First-principles data

CuAl3As2Se2 (P-4m2, tetragonal) / HSE06 / lattice thermal conductivity along a at 300 K by the Boltzmann equation in HSE06 11.51 W/(m K) / lattice thermal conductivity along b at 300 K by the Boltzmann equation in HSE06 11.51 W/(m K) / lattice thermal conductivity along c at 300 K by the Boltzmann equation in HSE06 5.21 W/(m K) / free path beyond which half of the heat is carried at 300 K by the Boltzmann equation in HSE06 97.7 nm / mean lattice thermal conductivity with one isotope of each element at 300 K by the Boltzmann equation in HSE06 9.53 W/(m K) / share of the heat-carrying phonons' scattering that is by four-phonon collisions at 300 K by the Boltzmann equation in HSE06 14.6 %